Simulation summary

When monoclinic Cs2Ag2PaTe4 in C2/m is calculated with r²SCAN+rVV10 shifted to the HSE06 gap, the refractive index n (λ → ∞) is 2.58, the clamped-ion dielectric permittivity ε(∞) is 6.66, the real part of the complex refractive index at 589 nm is 2.94, the Δn(λ → ∞) is 0.205, the optical birefringence at 589 nm is 0.422 and the direct absorption edge (α = 1 μm⁻¹) is 2.04 eV.
We ran r2SCAN on tetragonal LaFeCoP2 in I-4m2 and found that its elastic modulus c11 is 290 GPa, its elastic modulus c12 is 79.0 GPa, its elastic modulus c13 is 89.6 GPa, its elastic modulus c33 is 163 GPa, its elastic modulus c44 is 75.1 GPa and its elastic modulus c66 is 121 GPa.
We ran r2SCAN on SrNiIO6 in C2 and found that its spontaneous magnetization is 0.096 T.
We ran r2SCAN on Sr3Ag4In4 in Immm (remark: metallic, and in good metals electrons carry most of the heat) and found that its B/G is 2.56, its vl is 3.31 km s⁻¹, its shear wave velocity is 1.68 km s⁻¹, its mean sound velocity vm is 1.88 km s⁻¹, its Debye temperature θD is 188 K and its lower limit of lattice thermal conductivity is 0.42 W/m·K.
We ran r²SCAN+rVV10 on orthorhombic KHg2(SO3)Cl3 in Cmc21 and found that its bulk modulus is 19 GPa.
We ran r2SCAN on orthorhombic LiTlUS3 in Cmcm and found that its number of 3p electrons per sulfur atom in filled states is 4.6 and its barycentre of the filled part of the S 3p band referenced to the valence band edge Ev is -2.74 eV.
We ran r2SCAN on hexagonal TiNbSi in P-62m and found that its V/N is 15.8 Å^3/atom.
When hexagonal K3NdSi2O7 in P63/mcm is calculated with HSE06 (remark: 4f levels left out), the calculated Eg (direct) is 5.12 eV.
When Sr4AgTi3O12 in Im-3m is calculated with r2SCAN, the elastic modulus c11 is 278 GPa, the elastic modulus c12 is 118 GPa and the elastic modulus c44 is 97.8 GPa.
When monoclinic SrYCuS3 in P21/m is calculated with r2SCAN, the DOS effective mass md* of the conduction band is 1.1 m_e, the 300 K effective density of conduction-band states NC is 3e+19 cm⁻³, the energy difference between the first and second conduction bands is 0.61 eV, the effective hole mass is 1.5 m_e, the density of states effective mass of holes is 4.8 m_e and the effective valence band density of states (300 K) is 2.6e+20 cm⁻³.
We ran r2SCAN on orthorhombic Sr2RhPtSn4 in Amm2 and found that its perceptual lightness L* is 71, its color coordinate a* is 0.00, its CIELAB b* is -1 and its C* (CIELAB color) is 1.
We ran r²SCAN+rVV10 on orthorhombic AgBiTe2 in Pnma and found that its average volume of silver atoms by Bader partitioning is 24.3 Å³, its average volume of bismuth atoms by Bader partitioning is 27.1 Å³ and its average volume of tellurium atoms by Bader partitioning is 38.7 Å³.
We ran r2SCAN on tetragonal ScTi2GaC in P4/mmm and found that its D(EF) is 0.56 per eV per atom.
When triclinic BaTmCo4O7 in P1 is calculated with r²SCAN+U shifted to the HSE06 gap (remark: 4f levels left out), the calculated onset energy in excess of the band gap Eg is 0.10 eV, the direct absorption edge (α = 10 μm⁻¹) is 3.09 eV, the α_direct at λ = 589 nm is 5.6 per μm and the ideal solar cell efficiency for a 0.5 μm thick absorber with direct absorption only is 20.9 %.
When Ca5MgS6 in C2/m is calculated with r2SCAN, the me* is 0.44 m_e.
When orthorhombic Ti6AlBi in Amm2 is calculated with r2SCAN, the logarithmic derivative of the magnetic moment with respect to volume is 5.25 and the bulk modulus −V(∂P/∂V) is 107 GPa.
We ran r2SCAN on rhombohedral Ba2CuReO6 in R-3m and found that its average volume of barium atoms by Bader partitioning is 22.3 Å³, its average volume of copper atoms by Bader partitioning is 10.2 Å³, its average volume of rhenium atoms by Bader partitioning is 8.6 Å³ and its average volume of oxygen atoms by Bader partitioning is 12.6 Å³.
When tetragonal Cs2AuHCl6 in I4/mmm is calculated with r²SCAN+rVV10, the DOS effective mass md* of the conduction band is 4.5 m_e, the 300 K effective density of conduction-band states NC is 2.4e+20 cm⁻³, the energy difference between the first and second conduction bands is 4.07 eV, the effective hole mass is 1.6 m_e, the density of states effective mass of holes is 9.9 m_e and the effective valence band density of states (300 K) is 7.8e+20 cm⁻³.
When orthorhombic ScPtAl in Pnma is calculated with r2SCAN, the elastic modulus c44 is 71.5 GPa, the elastic modulus c55 is 11.2 GPa and the elastic modulus c66 is 43.6 GPa.
We ran r2SCAN on monoclinic CuPt2Se4 in P2/m and found that its density of states at the Fermi energy including spin-orbit interaction is 0.02 per eV per atom.
We ran r2SCAN on orthorhombic Sc2MgZr4 in Cmmm and found that its Fermi-level DOS projected onto Sc 3d orbitals (per eV per Sc atom) is 1.31 and its Fermi-level DOS projected onto Zr 4d orbitals (per eV per Zr atom) is 1.05.
When rhombohedral Zn3InSb3 in R-3 is calculated with r²SCAN+rVV10, the Fermi-level DOS projected onto Zn 3d orbitals (per eV per Zn atom) is 0.012, the Fermi-level DOS projected onto In 5s orbitals (per eV per In atom) is 0.27, the Fermi-level DOS projected onto In 5p orbitals (per eV per In atom) is 0.095, the Fermi-level DOS projected onto Sb 5s orbitals (per eV per Sb atom) is 0.019 and the Fermi-level DOS projected onto Sb 5p orbitals (per eV per Sb atom) is 0.48.
When wolframite-type GaTaO4 is calculated with r2SCAN, the average volume of gallium atoms by Bader partitioning is 7.0 Å³, the average volume of tantalum atoms by Bader partitioning is 9.0 Å³ and the average volume of oxygen atoms by Bader partitioning is 11.9 Å³.
When BeAlSiO4(OH) in P21/c is calculated with r²SCAN shifted to the HSE06 gap, the n(589 nm) at 35° from the a axis is 1.62, the refractive index for 589 nm light polarised parallel to the b-axis is 1.63 and the refractive index (589 nm, 46° from c) is 1.64. When it is measured, the refractive index is 1.66 (euclase, at 589 nm, single value).